Computed values

When Y3Zn4Sn4 (Immm, no. 71) is calculated with r²SCAN, the interband ε2 (3 eV) is 18 and the interband ε2 (5 eV) is 8.0.